Computed values

Calculations on Ca₆N₂Sn₃Sr (space group Cmmm, #65) with DFT-r2SCAN yield a CIELAB lightness L* of 69, a CIELAB a* of -2, a yellowness (b*) of 0.00 and a chroma C* of 2.